| Crystal | Symmetry | System | Method | Remark | Result |
|---|---|---|---|---|---|
| MgBaF4 | #36 | (110)-oriented surface, top layer F, then Mg | r2SCAN | - | shift of the outer F atoms toward the vacuum, relative to the slab midplane 0.30 Å |
| GaHg2AgS4 | #121 | Hg_Ag | HSE06 | - | (0/+1) defect level above the top of the valence band 1.19 eV; (0/+1) defect level below the bottom of the conduction band 0.00 eV |
| PdCa3 | #62 | neutral v_Pd, Pd-rich conditions | r2SCAN | - | formation energy 1.85 eV |
| zincite (ZnO) | - | N_O–Na_Zn center | HSE06 | N_O–Na_Zn(+4) may not be converged; the host may rearrange around N_O(+3); a level of Na_Zn may be missing | pair binding energy (energy released on pairing) for EF at the VBM 3.14 eV |
| orthorhombic ZnSiN2 | #33 | Cr_Zn | HSE06 | - | full width at half maximum of the emission band at room temperature for electron capture at charge +1 0.62 eV |
| LiCuVO4 | Imma | (123) surface, ending in O over half a plane of Li, V, 2 O, O, O, LiCu2 and O | r2SCAN | - | shift of the outer O atoms toward the vacuum, relative to the slab midplane -0.11 Å |
| RbAgSe4 | P212121 | interstitial H | HSE06 | further charges may be stable | (−1/+1) defect level above the top of the valence band 0.84 eV; (−1/+1) defect level below the bottom of the conduction band 1.11 eV |
| Cr2Nb4Si5 | #72 | neutral v_Si, Wyckoff position 8j (0.08, 0.57, 0), Si-rich limit | r2SCAN | - | formation energy 2.01 eV |